MgTl2SiSe4 [I-42m] was studied in DSH, where its theoretical largest energy gap near the Fermi level equals 1.442 eV and its theoretical E_LUMO − E_HOMO equals 1.442 eV.
triclinic Cd3Zn3S5Se [P1] was studied in r2SCAN, where its theoretical largest energy gap near the Fermi level equals 1.508 eV and its theoretical E_LUMO − E_HOMO equals 1.508 eV.
Within PBEsol, a Na atom occupying a Sr lattice site (8-fold site) in tetragonal Sr3Sc2O6 [I4/mmm] (1 in 9) is found to have a theoretical largest energy gap near the Fermi level of 2.979 eV and a theoretical E_LUMO − E_HOMO of 0.000 eV.
Within HSE06, a neutral native P interstitial in orthorhombic In3AlPSb3 [Pmm2] (32-atom cell) is found to have a theoretical largest energy gap near the Fermi level of 0.504 eV, a theoretical E_LUMO − E_HOMO of 0.504 eV, a total spin moment m_s of the cell of 1 μ_B and a largest local spin magnetic moment μ_spin of 0.222 μ_B.
Measurements on GeO2 (rutile, P42/mnm) find a band gap of 4.68 eV. Within evGW0@r²SCAN, cristobalite-type germanium oxide [P4_12_12] is found to have a theoretical largest energy gap near the Fermi level of 6.965 eV and a theoretical E_LUMO − E_HOMO of 6.965 eV.
As measured, undoped ZrSiO4 (body-centred tetragonal, I41/amd) has a band gap of 6.5 eV (approximate). A Bi atom occupying a Si lattice site in zircon (ZrSiO4) (1 in 8) was studied in DD-r²SCANH (remark: doubtful), where its theoretical largest energy gap near the Fermi level equals 2.686 eV.
Ni substituting for Fe in monoclinic FeAsO4 [P21/c] (1 in 8) was studied in HSEsol (remark: not the ground state; doubtful), where its theoretical largest energy gap near the Fermi level equals 1.883 eV.
AgZrPO5 [C2/c] was studied in HSE12s, where its theoretical largest energy gap near the Fermi level equals 5.053 eV and its theoretical E_LUMO − E_HOMO equals 5.053 eV.
When ZnS (P63mc) is measured, the band gap is 3.84 eV (6H). 6H-ZnS [P63mc] was studied in r2SCAN, where its theoretical largest energy gap near the Fermi level equals 2.745 eV and its theoretical E_LUMO − E_HOMO equals 2.745 eV.
Na substituting for Li in K2LiAlP2 [Ibam] (1 in 4) was studied in LDA, where its theoretical largest energy gap near the Fermi level equals 1.674 eV and its theoretical E_LUMO − E_HOMO equals 1.674 eV.
Within HSE06, Ir substituting for Ca in cubic CaSiO3 perovskite [Pm-3m] (1 in 7) (remark: doubtful) is found to have a theoretical largest energy gap near the Fermi level of 2.845 eV.
Within r2SCAN, In substituting for Ga in Ga2Si2O7 [C2/m] (1 in 8) is found to have a theoretical largest energy gap near the Fermi level of 4.298 eV and a theoretical E_LUMO − E_HOMO of 4.298 eV.